Simulation summary

crystal  space group  theory  mean Bader basin volume (Se) [Å³]  mean Bader basin volume (Br) [Å³]
Se2Br2  P21/c  r2SCAN+rVV10  28.6  34.4